Simulation summary

Q: What does SG4 give for Nb4NiPt3 (Fmm2) (remark: doubtful: it includes the strain energy of another functional's geometry)?
A: The excess enthalpy over a mechanical mixture of Pmma NbPt and Pmma NbNi is 13.03 meV per atom.

Q: What does LDA give for Nb2NiPt (C2/m) (remark: doubtful: it includes the strain energy of another functional's geometry)?
A: The excess enthalpy over a mechanical mixture of Pmma NbPt and Pmma NbNi is 24.43 meV per atom.